{"compound": "baddeleyite (zirconia)", "system": "tungsten incorporated on the zirconium sublattice, charge 0, spin 1, about C1 symmetry, nucleus: Zr with 7 O at 2.06 to 2.26 Å, 3.45 Å from the atom with the most spin", "method": "hybrid DFT (HSE06)", "remark": "hardly checked against measurements for such a metal; the isotropic part is numerically unsure by about 3 MHz; the isotropic part lacks core polarization", "isotropic ⁹¹Zr hyperfine coupling a [MHz]": -5.28}
{"compound": "HfZrO4", "space_group": "Pc", "system": "Ga on Hf's site next to La on Hf's site, polar orthorhombic phase, Hf and Zr in alternate (001) planes, charge -1, spin 1/2, about C1 symmetry, nucleus: Zr with 7 O at 2.05 to 2.24 Å, 2.24 Å from the atom with the most spin", "method": "DD-PBE0 on HSE06 geometries", "remark": "this charge is never the stable one; the isotropic part is numerically unsure by about 3 MHz; the isotropic part lacks core polarization", "isotropic ⁹¹Zr hyperfine coupling a [MHz]": 12.9}
{"compound": "zircon (ZrSiO4)", "system": "complex of fluorine incorporated on the oxygen sublattice and phosphorus incorporated on the silicon sublattice, charge -1, spin 1/2, about C1 symmetry, nucleus: Zr with 7 O at 2.14 to 2.33 Å and 1 F at 2.18 Å, with the most spin", "method": "PBEsol on HSE06 geometries", "remark": "hardly checked against measurements for such a metal; this charge is never the stable one; much of the isotropic part may be the PAW potential's error; the isotropic part is numerically unsure by about 3 MHz; the orbital term is left out, and may be large; the isotropic part lacks core polarization", "isotropic ⁹¹Zr hyperfine coupling a [MHz]": 41.7}
{"compound": "aluminum nitride", "system": "complex of germanium incorporated on the aluminum sublattice and zirconium incorporated on the aluminum sublattice, charge +1, spin 1/2, about Cs symmetry, nucleus: Zr with 5 N at 2.04 to 2.71 Å, part of the defect and with the most spin", "method": "PBEsol on HSE06 geometries", "remark": "hardly checked against measurements for such a metal; this charge is never the stable one; much of the isotropic part may be the PAW potential's error; the isotropic part is numerically unsure by about 3 MHz; the orbital term is left out, and may be large; the isotropic part lacks core polarization", "isotropic ⁹¹Zr hyperfine coupling a [MHz]": 44.5}
{"compound": "bixbyite indium oxide", "system": "complex of magnesium incorporated on the indium sublattice and zirconium incorporated on the indium sublattice, charge +1, spin 1/2, on the In site with 6 O at a mean 2.18 Å and the In site with 6 O at a mean 2.19 Å, about C1 symmetry, nucleus: Zr with 6 O at 2.05 to 2.20 Å, part of the defect, 4.98 Å from the atom with the most spin", "method": "hybrid DFT (HSE06)", "remark": "the isotropic part is numerically unsure by about 3 MHz; the isotropic part lacks core polarization", "isotropic ⁹¹Zr hyperfine coupling a [MHz]": -0.11}